DFT results

## Mg3Pd4In2 (space group P-3m1)
OFR2 results
near-Fermi-level density of states (DOS, window half-width ≈ 0.4 eV): 0.375 states/eV per atom